Computed values

According to DFT (PBEsol), the (010) surface of BaAuSbTe3 [P21/m] (11.1 Å film) has an ionization potential (IP) of 4.38 eV. According to vdW-DF-C09, a sheet of monoclinic AlGaSe3 [C2/m, #12] (2-layer-thick film) has an ionization potential (IP) of 6.00 eV. At the HLE16 level, the (110) surface of Lu2Ge2O7 [C2/m] (10.7 Å film) shows an ionization potential (IP) of 8.30 eV. At the DFT (PBEsol) level, a (001) film of ZnMgO2 (approximately 12 Å thick, {110} in cubic notation) shows an ionization potential (IP) of 5.85 eV. According to DFT (r2SCAN), the (10-10) facet of trigonal InAg2ScO4 [P-3m1, #164] (8.4 Å thick film) has an ionization potential (IP) of 5.50 eV. At the DFT (r2SCAN) level, the (1 0 0) facet of orthorhombic ZrKF5 [Immm, #71] (10.4 Å thick film) shows an ionization potential (IP) of 8.35 eV. According to optB88-vdW, the (1 0 0) facet of monoclinic Zn2Hg3Te5 [C2, #5] (15.0 Å thick film) has an ionization potential (IP) of 5.33 eV. According to HSE12s, the (0 0 1) facet of orthorhombic Ba5P4 [Cmce, #64] (8.3 Å thick film) has an ionization potential (IP) of 2.36 eV. According to hybrid DFT (HSE06), the (0 1 0) facet of monoclinic VCsCl6 [C2/m, #12] (13.8 Å thick film) has an ionization potential (IP) of 7.96 eV. At the DFT (r2SCAN) level, a (100) film of In4RbI5 (approximately 11 Å thick, {310} in cubic notation) shows an ionization potential (IP) of 4.81 eV. According to DFT (PBEsol), the (11-20) surface of MgCdZn2Te4 [P3m1] (6.6 Å film) has an ionization potential (IP) of 5.58 eV. According to hybrid DFT (HSE06), the (0 1 0) facet of monoclinic PbS [P2_1/m, #11] (6.0 Å thick film) has an ionization potential (IP) of 5.63 eV. As measured, PbS (Fm-3m) has an ionisation energy of 5 eV (photoemission threshold). According to HISS, a substitutional H impurity at the F site (H_{F}) in a sheet of ZrP2O6F2 (1 out of 6) (remark: doubtful) has an ionization potential (IP) of 9.42 eV. At the DFT-LDA level, the (11-20) facet of hexagonal Li2Ba2SbBi [P-6m2, #187] (4.9 Å thick film) shows an ionization potential (IP) of 3.03 eV. According to DFT (PBEsol), the (1 1 1) facet of cubic CdO [Pm-3n, #223] (5.4 Å thick film) has an ionization potential (IP) of 5.87 eV. According to DFT-LDA, the (1 0 0) facet of tetragonal Al2InAs2Sb [I-4m2, #119] (8.5 Å thick film) has an ionization potential (IP) of 5.02 eV. At the DFT (PBEsol) level, the (10-10) facet of trigonal Zn2CdS3 [P31m, #157] (5.8 Å thick film) shows an ionization potential (IP) of 6.00 eV. According to DFT (r2SCAN), the (11-20) facet of rhombohedral Hg2NaKBr6 [R-3, #148] (10.7 Å thick film) has an ionization potential (IP) of 7.12 eV. At the DFT (r2SCAN) level, the (10-10) facet of trigonal Zn5MgSe4Te2 [P31m, #157] (6.2 Å thick film) shows an ionization potential (IP) of 6.18 eV. At the hybrid DFT (HSE06) level, the (0 1 0) facet of orthorhombic AlYN2 [Pna2_1, #33] (14.0 Å thick film) shows an ionization potential (IP) of 4.51 eV. According to hybrid DFT (HSE06), the (1 0 0) facet of monoclinic PdBaO3 [C2/m, #12] (14.6 Å thick film) has an ionization potential (IP) of 4.91 eV. According to hybrid DFT (HSE06), a sheet of VOF3 has an ionization potential (IP) of 11.30 eV. At the DFT-LDA level, the (1 0 0) facet of orthorhombic Hg2MgTe3 [Imm2, #44] (9.2 Å thick film) shows an ionization potential (IP) of 5.44 eV. At the DFT (r2SCAN) level, the (11-20) surface of Ga2Al2BAs5 [R3m] (3.9 Å film) shows an ionization potential (IP) of 5.62 eV.